crystal  system  method  remark  result
bare CoSi2(111), ending in a Si-Co-Si trilayer  surface Si atom (bonded to 3 Co, and to O of the adsorbate; level with the adsorbate-free surface's top heavy atom) beside intact adsorbed NO, coverage 0.91 per nm²  r2SCAN on r2SCAN+rVV10 geometries  -  Q_Bader of Si (ground state) 1.11 e; Q_Bader of Si (final state, incl. core-hole charge) 0.36 e
C40 NbSi2(0001) / 7 atomic planes of N-terminated rock-salt TiN(111) / C40 NbSi2(0001) junction  written from the bottom layer up, lattice-matched with 3:7:3 surface cells, strains up to 3.3%, close-packed rows misoriented by 17° at the lower interface and 17° at the upper  r2SCAN + Landauer transport  this method missed its lab check on sharp joins of pure metals; an idealized interface  ASR (area-specific resistance) 5.39 fΩ m²; average probability of electron reflection 65.6 %; Landauer conductance divided by cross-sectional area 0.1218 ×10¹⁵ S/m²
amorphous oxide with a metal composition of In:Ga:Zn = 5:1:3  In atom (bonded to 5 O; 3.58 Å from the defect) at interstitial H (charge +1; as a hydroxyl; nearest metals In at 2.5 Å, In at 2.5 Å, In at 3.0 Å, In at 3.0 Å and In at 3.0 Å)  r²SCAN  not checked against measurements; a learned potential made the glass; without the cell's charged background, about 0.2 eV higher per unit of positive charge; with the core hole its sign may differ  initial-state In 1s core-level shift (CLS) from the mean In binding energy in the defect-free film 0.54 eV; defect-induced initial-state shift in the In 1s binding energy of the same atom 0.00 eV
β-phase Ga2O3 (C2/m) doped on O sites to Cl/(Cl + O) = 1.11 at.% (6.3×10²⁰ Cl atoms/cm³)  periodic array of neutral dopants, site beside 3 Ga (1 of them tetrahedral), at the undoped r2SCAN lattice, no spin-orbit coupling  r²SCAN  not checked against measurements  carrier group velocity at the Fermi surface divided by that of the pristine host band, corrected for the array's zone folding 1; retained spectral weight (unfolded band, Fermi surface) 99 %; contribution of chlorine orbitals to the band on the Fermi surface (FS) 0.6 %; host band weight on the substitution site before doping (at the Fermi surface) 0.6 %